Simulation summary

Formula  System  Functional  Remark  Result
CCCHCHO adsorbed on Rh(100)  -  rev-vdW-DF2  -  net Bader charge on the adsorbate -0.83 e; work function change on adsorption (one adsorbate per 1.16 nm²) -0.22 eV; highest harmonic wavenumber of the adsorbate 3028 cm-1
cyclo[C(CHCH3)CHCHCHCH] adsorbed on Ni-terminated δ-Ni2Si(100) (axes b < a < c) precovered with 15.3 Si per nm²  1.05 nm² cell  rev-vdW-DF2  -  net Bader charge on the adsorbate -1.07 e; work function change on adsorption -0.20 eV; highest harmonic wavenumber of the adsorbate 3132 cm-1
HCOO adsorbed on Ir(111) precovered with 1.2 (EtCp) per nm²  1.61 nm² cell  rev-vdW-DF2  -  net Bader charge on the adsorbate -0.55 e; work function change on adsorption -0.13 eV; highest harmonic wavenumber of the adsorbate 2937 cm-1
Ru(chd)(CO)3 adsorbed on Ru(10-15) precovered with 5.9 NH per nm²  1.69 nm² cell, chd: 1,3-cyclohexadiene  rev-vdW-DF2  the layer rearranges into a higher form than its reference, and a lower one may exist; an adsorbed state may be short-lived; the search may have missed a lower arrangement of the layer  net Bader charge on the adsorbate -1.27 e; work function change on adsorption 0.11 eV; highest harmonic wavenumber of the adsorbate 3091 cm-1